First-principles data

crystal & system & theory & remark & residual energy change ΔE (relaxed slab and departed species at rest minus unperturbed slab and free projectile) [eV] \\
\hline
(100) surface of silicon, initially bare with p(2×2) buckled dimers, after addition of 10.2 chlorine atoms per square nanometer & one impact of a neutral 25 eV Ar atom, incident along the normal, on a line that passes 1.95 Å from Cl 1.1 Å below the top and 1.75 Å from Si 4.3 Å below the top, slab at 0 K & r²SCAN+rVV10 on r²SCAN geometries & not checked against measurements; a longer run might end differently; one trajectory, not a mean & 0.77 \\